Calculated properties

- NdCuO3 (No. 57): r²SCAN bulk modulus 137 GPa
- (001) BaLa2O4 surface (No. 62): r2SCAN+rVV10 surface energy 0.8 J/m2
- RaSnO3 (Pm-3m): r²SCAN volume 15 Å³/atom
- Ni5AuB4 (No. 12): PBEsol energy of formation -0.3 eV/atom
- CeAg2O3 (C2/m): r²SCAN density 6.40 g/cm³, energy above competing phases 112 meV/atom, cohesive energy 4.86 eV/atom
- PtTlBi (F-43m): r2SCAN+rVV10 net moment 0.0 μB/atom
- (001) BaIrAs2 surface (No. 11): r²SCAN surface energy 0.8 J/m2
- HfNbSb (I4/mmm): r²SCAN density 10.42 g/cm³, cohesive energy 5.60 eV/atom, states at Fermi level 0.51 per eV per atom
- AgCo2O4 (No. 227): r²SCAN largest atomic moment 0.23 μB, magnetisation 0.16 T, lead of parallel spins over the best other order 21 meV per magnetic atom
- Hf2TiO6 (No. 14): HSE06 calculated least direct gap 4.88 eV
- (210) BaCuGa surface (No. 198): r²SCAN work function 3.0 eV
- NiAs-type MgTe: r²SCAN energy of formation -1.0 eV/atom; vs lab value: MgTe (phase not stated): formation enthalpy -50 kcal/mol (298 K)
- Sc2In2S (No. 166): r2SCAN+rVV10 net moment 0.0 μB/atom
- BaCaZn (Cmcm): r²SCAN energy of formation -0.1 eV/atom
- Th3Co3Sb4 (No. 220): r²SCAN energy of formation -0.7 eV/atom
- CaTi2O5 (No. 4): HSE06 calculated least direct gap 3.55 eV, density 4.00 g/cm³, energy above competing phases 61 meV/atom